Simulation summary

With PET-MAD-S 1.6+D3(BJ) (machine-learned potential), we obtain for monoclinic Se2S in C2 (remark: doubtful: it relaxed to a cell whose proportions differ from the given one's by over 8%) an enthalpy of mixing ΔH_mix with respect to pure P3121 selenium and P3121 sulfur of 26.95 meV/atom.